Simulation summary

| formula | symmetry | system | functional | remark | defect formation enthalpy ΔH_f [eV] |
|---|---|---|---|---|---|
| AlHf4Ge7 | C2 | neutral Hf_{Al} center, 48-atom cell, μ_i = μ_i(pure element) | hybrid DFT (HSE06) | doubtful: it includes the strain energy of another functional's geometry | 1.57 |
| YSc2Al3N6 | P-3m1 | neutral Sc-on-Y antisite, 48-atom cell, from the pure elements | hybrid DFT (HSE06) | doubtful: it includes the strain energy of another functional's geometry | -1.27 |